Simulation summary

crystal	symmetry	theory	electronic DOS at the Fermi energy [per eV per atom]
Mg3Ag7Ga2	I4/mmm	DFT-r2SCAN	0.27